Within r²SCAN, Ti₂CrB₆ (space group P6/mmm) is found to have a magnetization M of 0.2 μ_B/atom.

NiPdGe (space group P63/mmc) was studied in GGA-PBEsol, where its magnetization M equals 0.0 μ_B/atom.

magnesium oxide was studied in r2SCAN+rVV10, where its magnetization M equals 0.0 μ_B/atom.

GaZr₂NS₂ (space group P3̄m1) was studied in r²SCAN, where its magnetization M equals 0.0 μ_B/atom.

Within r2SCANh, Zn16TcP7N24 (space group Pm) (remark: the magnetic order is undecided) is found to have a magnetization M of 0.0 μ_B/atom.

Ir₆BeGa₄Al (space group P4mm) was studied in r²SCAN, where its magnetization M equals 0.0 μ_B/atom.

Within r2SCAN+rVV10, Nb₃Au₂TlC₂ (space group P3m1) is found to have a magnetization M of 0.0 μ_B/atom.

TaNiGa (space group F4̄3m) was studied in r²SCAN, where its magnetization M equals 0.0 μ_B/atom.

Within r²SCAN, Gd₁₆Si₇O₃₆(AsO₄) (space group P1) (remark: the magnetic order is undecided) is found to have a magnetization M of 0.0 μ_B/atom.

Within r²SCAN, Rb₃Y₄Cu₆O₄I₁₃ (space group Pmma) is found to have a magnetization M of 0.0 μ_B/atom.

Within r²SCAN, Y₁₂Co₃₅AgB₂₄ (space group Cmmm) (remark: the magnetic order is undecided) is found to have a magnetization M of 0.0 μ_B/atom.

Within r2SCAN+rVV10, Hf₁₀PdZn₃Pb₂ (space group Amm2) is found to have a magnetization M of 0.0 μ_B/atom.

Sr₂NiNbO₆ (space group I4/m) was studied in r²SCAN (remark: the magnetic order is undecided), where its magnetization M equals 0.0 μ_B/atom.

Within r2SCAN+U, LiNiVO4 (space group Pnma) is found to have a magnetization M of 0.0 μ_B/atom.

Within r2SCAN+rVV10, BaGe₂Se₅ (space group Fd3̄m) is found to have a magnetization M of 0.0 μ_B/atom.

Within r2SCAN+rVV10, titanium disulfide (space group Pnma) is found to have a magnetization M of 0.0 μ_B/atom.

Mg₁₀P₄N₁₃F (space group Cm) was studied in r2SCAN+rVV10, where its magnetization M equals 0.0 μ_B/atom.

Si₃O₅ (space group P1) was studied in r2SCAN+U, where its magnetization M equals 0.0 μ_B/atom.

Within HSE, NbO(AsO₄) (space group P4/n) is found to have a magnetization M of 0.0 μ_B/atom.

Within r²SCAN, YCoGeO5 (space group Pbam) is found to have a magnetization M of 0.0 μ_B/atom.

Within r2SCAN+U, Ni₃GeV₄O₁₆ (space group P1̄) (remark: the magnetic order is undecided) is found to have a magnetization M of 0.2 μ_B/atom.

Within r²SCAN, Pd5AgSn2 (space group Pbam) is found to have a magnetization M of 0.0 μ_B/atom.

Within vdW-DF3-opt2, ordered PbSnSe₁.₈S₀.₂ (space group P4/m) is found to have a magnetization M of 0.0 μ_B/atom.

Within r2SCAN+rVV10, vanadium oxytrifluoride (space group Imm2) is found to have a magnetization M of 0.0 μ_B/atom.

Within r²SCAN, Ba₆Pd₃Au (space group P2₁/m) is found to have a magnetization M of 0.0 μ_B/atom.

BiSb₄Te₂ (space group R3̄m) was studied in vdW-DF-cx, where its magnetization M equals 0.0 μ_B/atom.

GeOsSe (space group Pca2₁) was studied in r2SCAN+rVV10, where its magnetization M equals 0.0 μ_B/atom.

Within HSE, ScIn₅GaAl₅TeS₁₇ (space group P1) is found to have a magnetization M of 0.0 μ_B/atom.

ordered MgSn₀.₅Si₀.₅P₂ (space group I4̄) was studied in HSE, where its magnetization M equals 0.0 μ_B/atom.

ordered Hf₀.₅Ti₀.₅Ir (space group P4/mmm) was studied in r²SCAN, where its magnetization M equals 0.0 μ_B/atom.

Within r2SCAN+rVV10, KTaSe₂ (space group P6₃/mmc) is found to have a magnetization M of 0.0 μ_B/atom.

Within r²SCAN, Mg₂B₃ (space group R3̄m) is found to have a magnetization M of 0.0 μ_B/atom.